Computed values

Crystal & Space group & System & Theory & Remark & Result \\
\hline
Si3C & P3m1 & at 10 GPa & SCAN & - & average volume per atom 13.6 A^3/atom \\
Ni2PtPdGeSi & P4mm & -2.4% uniaxial strain along [110] & r2SCAN meta-GGA & - & average volume per atom 12.9 A^3/atom \\
AgCu2AsTe4 & I-42m & +0.8% biaxial strain in the (001) plane & r2SCAN meta-GGA & - & (001) out-of-plane strain -1.069 % \\
NiBaO2 & Cmcm & +3.6% shear strain between [001] and [010] & DFT-LDA & without LO-TO splitting & ω_max(Γ) 608 cm-1 \\
hexagonal LiO & P63/mmc & +4.5% shear strain between [0001] and [11-20] & r2SCAN meta-GGA & - & mean nearest-neighbour distance 1.768 Å; minimum first-shell distance around O 1.528 Å; maximum first-shell bond length around oxygen 1.528 Å \\
LuNaPo2 & R-3m & +2.4% uniaxial strain along [11-20], other dimensions held & r2SCAN meta-GGA & - & strain energy Es 3.689 meV atom⁻¹; σ (uniaxial, tension positive) 1.455 GPa \\
Cr2LaSi2C & P4/mmm & +1% uniaxial strain along [001] & r²SCAN+rVV10 & - & density of electronic states g(E) within roughly 0.2 eV on either side of the Fermi level 0.571 states/eV per atom; strain energy Es 1.154 meV atom⁻¹; σ (uniaxial, tension positive) 2.505 GPa \\
MgBa2S3 & P-3m1 & - & mBEEF & - & average volume per atom 27.5 A^3/atom \\